TaAg<sub>6</sub>Sb (P4/mmm, tetragonal); HSE06 hybrid DFT (remark: doubtful: it relaxed to a cell whose proportions differ from the given one's by over 8%; without LO-TO splitting); maximum zone-center phonon frequency (no LO-TO splitting) 156 1/cm
ZnCdNbN<sub>3</sub> (Cm, monoclinic); SevenNet-0+D3(BJ) (machine-learned potential) (remark: without LO-TO splitting); maximum zone-center phonon frequency (no LO-TO splitting) 766 1/cm